Crystal, System, Method, Remark, "Reaction energy to the adsorbed products, relative to the separated reactants [eV]", ΔE_rxn (separated reactants → separated products) [eV]
amorphous HfO2 with 6.7 OH/nm², "reaction O-H* + Hf(NMe2)4 → O-Hf(NMe2)3* + HNMe2 (Hf(NMe2)4 = tetrakis(dimethylamido)hafnium) at a full inhibitor layer of FC6H4NH2 (bound by FC6H4NH2 + OH* → C6H5NF* + H2O; 3.3 per nm²), simulation cell cross-section 1.19 nm²", r2SCAN+rVV10, "not checked against measurements; a surface atom is drawn up, over an unknown barrier; one patch of a glass that a learned potential made; the inhibitors move aside, over an unknown barrier", -0.57, -0.43